According to a dielectric-dependent hybrid + spin-orbit coupling, the interface of AgTa$_{0.25}$Sb$_{0.75}$O$_3$ with PbSn$_{0.25}$Ti$_{0.75}$O$_3$ on a (001) AgTa$_{0.25}$Sb$_{0.75}$O$_3$ substrate has a band offset VBM(first layer) − VBM(second layer) of -0.607 eV, a calculated band gap E$_g$ of the first layer of 2.27 eV and a calculated band gap E$_g$ of the second layer of 2.56 eV. According to r2SCAN+rVV10 with HSE06 band edges, neodymium monotelluride (100) [Fm$\bar{3}$m] on top of tungsten disulfide (0001) [P6$_3$/mmc] (remark: this method failed a lab check: a barrier's change between two metals on one substrate; 4f levels left out) has a Schottky barrier Φ$_n$ of 0.432 eV and a Schottky barrier Φ$_p$ of 1.07 eV. According to r2SCAN+rVV10, P-3m1 PtSe2(0001) on P63/mmc BN(0001) (remark: this method failed a lab check: work of separation) has a separation work of 0.323 J/m². According to r2SCAN+rVV10, indium arsenide (110) [F$\bar{4}$3m] with an alumina (100) [C2/m] overlayer has a separation work of 0.245 J/m², a shortest distance across the interface of 3.05 angstrom and an interface dipole (ID) of 0.0758 eV.